First-principles data

MgHfRhIn (101) [P4mm] (Mg-terminated, with In beneath) was studied in r2SCAN meta-GGA, where its work function equals 3.74 eV.